Calculated properties

Ba1 K1 O6 Ta1 Zr1 (P4/nmm, no. 129) | DFT (r2SCAN) | ΔEf -3.28 eV/atom
Ba1 Bi1 I3 Sr2 (P3121, no. 152) | hybrid DFT (HSE06) | ΔEf -1.67 eV/atom
As4 Ga2 Ge1 Zn1 (I-42m, no. 121) | DFT (r2SCAN) | ΔEf -0.34 eV/atom
Al1 Cu1 Mg2 Se4 (Pmn21, no. 31) | r2SCAN+rVV10 | ΔEf -1.08 eV/atom
Ga4 O12 Sn3 (C2/m, no. 12) | hybrid DFT (HSE06) | ΔEf -1.82 eV/atom
Ga2 Mg1 Pt1 (Cmcm, no. 63) | DFT (r2SCAN) | ΔEf -0.64 eV/atom
ordered In0.5Ga1.5O3 (Cm, no. 8) | hybrid DFT (HSE06) | ΔEf -1.79 eV/atom
Br3 Cd2 Cl7 Tl6 (Cm, no. 8) | r2SCAN+rVV10 | ΔEf -1.18 eV/atom
K2AgAl13Te20 (P1) | r2SCAN+rVV10 | ΔEf -0.59 eV/atom
Cu1 Mo3 O18 W3 (P3, no. 143) | DFT (r2SCAN) | ΔEf -2.04 eV/atom
Nb4 Si3 W1 (I4/mcm, no. 140) | DFT (r2SCAN) | ΔEf -0.64 eV/atom
Ga8 O28 Pb1 Ti7 (P1, no. 1) | hybrid DFT (HSE06) | ΔEf -2.40 eV/atom
Nb1 Ru15 Ti16 (Fm-3m, no. 225) | DFT (r2SCAN) | ΔEf -0.77 eV/atom
Bi2 C4 Cs1 Se1 (P2/m, no. 10) | r2SCAN+rVV10 | ΔEf -0.28 eV/atom
O6 Re1 Ta1 (P1, no. 1) | DFT (r2SCAN) | ΔEf -2.26 eV/atom
KScSe2 (P63/mmc) | hybrid DFT (HSE06) | ΔEf -1.81 eV/atom